C7H13ClN2O5 (space group No. 14); r2SCAN+D3(BJ); electron effective mass m* 3.64 m₀
ZrHfN2 (space group No. 166); optB88-vdW; calculated electronic band gap 0.00 eV